First-principles data

a regular Ge-Ge bond with added F near the interface of nitrided GeO2 on Ge(001), 1.1 Å into the Ge from interface 2 | r²SCAN (remark: one site in one model; the passivant doesn't stay bonded at the defect; not checked against measurements) | E_bind w.r.t. interstitial F lying 7.0 Å into the Ge (εF = E_CBM of Ge, positive if exothermic): 0.50 eV